First-principles data

Q: What does r²SCAN with a full core hole give for an O atom (neighbours Ga at 2.00 Å (which has 5 O), Zn at 2.00 Å (4 O), Zn at 2.06 Å (4 O), In at 2.36 Å (6 O)) in amorphous InGaZnO4 quenched at 3 K/ps (quenched structure 3, no defects, broadening of 1 eV, energy axis shifted so the ZnO peak matches experiment) (remark: not checked against measurements; a learned potential made the glass)?
A: The O K-edge absorption cross section at the 1st of 3 peaks is 1.28 Mb, the O K-edge absorption cross section at the 2nd of 3 peaks is 0.67 Mb and the O K-edge XANES intensity at the top of peak 3 of 3 (as a cross section) is 0.65 Mb.

Q: What does r²SCAN on HSE06 geometries give for a vacant Ga site neighboring Fe substituting for Ga in hexagonal GaN (charge -2, spin 3, about C1 symmetry, nucleus: Ga with 4 N at 1.93 to 1.95 Å, 3.21 Å from the atom with the most spin) (remark: the isotropic part lacks core polarization; in a test radical the isotropic part was over 25% off the all-electron value)?
A: The ⁶⁹Ga isotropic hyperfine coupling is 7.01 MHz and the Ga-69 dipolar hyperfine constant A_dip (A∥ = A_iso + 2A_dip) is 0.66 MHz.

Task: estimate the DFT-LDA result for rutile-type TiO2 with 3 Hf substituted for Ti per 8 formula units (Imm2, one SQS realization at zero stress, a ≤ b in the ideal rutile setting) (remark: the same calculation in PBEsol on the r2SCAN+rVV10 structure missed its lab check).
Answer: aa component of the electronic dielectric tensor 6.02, bb component of the electronic dielectric tensor 6.02 and high-frequency dielectric constant along c 7.08

Task: estimate the rev-vdW-DF2 result for an ordered monolayer of the thiol C8H18S (R-SH → RS* + H*, R = octyl, H* on a surface anion) on bare m-WO3(001) surface (molecules packed at 1.84 per nm², 1 to a cell) (remark: this kind of calculation missed its lab check; protons moved, so the layer isn't quite the equation's product).
Answer: monolayer thickness d between the uppermost atoms of the uncoated substrate and of the molecules, neglecting H 3.8 Å

Q: What does ωB97X-D3(BJ) give for gaseous InMe(dmp)⁺ (singlet, cation of: (3-dimethylaminopropyl)(methyl)indium)?
A: The zero-point energy is 5.609 eV.

Q: What does HSE give for Ti at an interstitial site in diamond cubic Si (charge +2, spin 1, about C3v symmetry, nucleus: Si with 4 Si at 2.34 to 2.47 Å and 1 Ti at 2.48 Å, 2.48 Å from the atom with the most spin, mean of 3 alike)?
A: The local spin population from Voronoi analysis is 0.019 electrons, the PAW-sphere s spin population of the atom is -0.004 electrons, the l = 1 component of the spin population in the atom's PAW sphere is -0.014 electrons and the atomic d spin population ρ_d (PAW sphere) is 0.012 electrons.

Task: estimate the HSE result for monoclinic (P21/c) ZrO2 with Al on 6.25% of the cation sites, compensating vacancies on 1.56% of the O sites and uncompensated vacancies on 3.12% of the O sites (stress-free, one quasi-random Zr30Al2O61 cell) (remark: not checked against measurements).
Answer: calculated bandgap energy (counting any defect levels) 1.58 eV

Task: estimate the B2GP-PLYP-D3(BJ)//ωB97X-D3(BJ) result for gaseous CBr (name: bromomethylidyne radical) (remark: not checked against measurements).
Answer: ionization energy without geometry relaxation 8.91 eV, VEA 1.15 eV, AEA 1.46 eV and vertical detachment energy of the anion 1.82 eV

Q: What does ωB97X-D3(BJ) give for gaseous TaF(NH2)⁺ (triplet, cation of: amidofluorotantalum) (remark: a ground state's spin is unsure)?
A: The Ta–F separation is 1.823 Å, the Ta–N separation is 1.904 Å and the angle F-Ta-N is 121 deg.

Task: estimate the RPBE//r²SCAN+rVV10 result for the reaction H* + H* → H2(g) (recombinative desorption) at the two atoms of one dimer (Ge-H and Ge-H) on otherwise clean Si(001)-2×1, with its top layer of Ge (2.36 nm² cell) (remark: r2SCAN+rVV10 missed its lab check on barriers; a higher saddle may lie on the way; other bonds change too; the surface rearranged as it relaxed).
Answer: energy barrier 1.81 eV and reverse activation barrier measured from the adsorbed final state 1.01 eV

Q: What does ωB97X-D3(BJ) give for gaseous GaOF (name: fluorooxogallium)?
A: The Ga–O separation is 1.641 Å, the Ga–F separation is 1.713 Å and the angle F-Ga-O is 180 deg.

Task: estimate the ωB97M-V//ωB97X-D3(BJ) result for the electron-induced loss of a singly charged chlorine cation from gas-phase NiCl2(C2H4) leaving neutral NiCl(C2H4) and 2 free electrons (remark: not checked against measurements).
Answer: thermochemical threshold at 0 K 15.66 eV

Task: estimate the HSE result for a near-interface H interstitial at coherently strained Al0.25Ga0.75N on GaN(0001) (5.0 Å into the Al0.25Ga0.75N from interface 1, the Ga face, (0001), of GaN against Al0.25Ga0.75N, bonded to 1 N at charge +1, bonded to 1 Al + 2 Ga at charge -1) (remark: one site in one model).
Answer: net spin moment, q = 0 1 μ_B, IAO partial charge on H (charge state 0) 0.04 e and maximum Hirshfeld spin moment on a single atom (H), charge state 0 0.35 μ_B

Task: estimate the HISS result for interstitial O near the a-HfO2/a-In3GaZn2O8 interface (0.4 Å into the amorphous In3GaZn2O8 from interface 1, bonded to 1 Hf + 1 O + 2 Zn at charge 0, bonded to 2 In + 2 Zn at charge -2, Fermi level at the VBM of amorphous In3GaZn2O8, against O2 molecules) (remark: one site in one model; not checked against measurements).
Answer: formation energy (q = 0) 0.96 eV

Task: estimate the r²SCAN on HSE06 geometries result for Ti substituting for Hf in HfZrO4 [Pc] (polar orthorhombic phase, Hf and Zr in alternate (001) planes, charge +1, spin 1/2, about C1 symmetry, nucleus: Ti with 7 O at 1.89 to 2.30 Å, part of the defect, 2.14 Å from the atom with the most spin) (remark: not checked against measurements; a lower, rearranged state exists).
Answer: quadrupole coupling constant eQV_zz/h for titanium-47 33.2 MHz

Task: estimate the harmonic transition-state theory on rev-vdW-DF2 result for CH3CCH* → CH2CCH* + H* on Al/Sc-terminated Al3Sc(111) (remark: this method missed its lab check on barriers).
Answer: base-10 logarithm of the forward reaction rate constant in s⁻¹ at 200 °C 3.3, base-10 logarithm of the forward reaction rate constant in s⁻¹ at 300 °C 4.9, base-10 logarithm of the forward reaction rate constant in s⁻¹ at 400 °C 6.0, log10(k_rev/s⁻¹) at 300 °C, per site at unit coverages 6.9 and log₁₀ of the surface reaction probability per collision from the gas phase at 300 °C 0.0